{"compound": "half-Heusler LiInSn", "space_group": "F-43m", "method": "r2SCAN+rVV10", "energy of formation [eV per atom]": -0.30}
{"compound": "Li3CaCuTe3", "space_group": "R3m", "method": "HSE", "calculated band gap [eV]": 2.55}
{"compound": "CaCdSnGeTe4", "space_group": "Pmmm", "method": "r2SCAN+rVV10", "bulk modulus [GPa]": 49}
{"compound": "CaBe3O4", "space_group": "Pca21", "method": "r²SCAN", "density [g/cm³]": 3.12, "energy above competing phases [meV/atom]": 90, "cohesive energy [eV/atom]": 6.05}
{"compound": "HfV2Co", "space_group": "P4/nmm", "method": "r²SCAN", "volume [Å³ per atom]": 14.9}
{"compound": "CuNbO3(CO2)", "space_group": "P-3", "method": "r2SCAN+rVV10", "density [g/cm³]": 3.92, "energy above competing phases [meV/atom]": 104, "cohesive energy [eV/atom]": 5.92}
{"compound": "Co2PdZn2", "space_group": "I4/mmm", "method": "r²SCAN", "volume [Å³ per atom]": 12.6}
{"compound": "kaliochalcite (KCu2H3S2O10)", "method": "r²SCAN", "bulk modulus [GPa]": 55}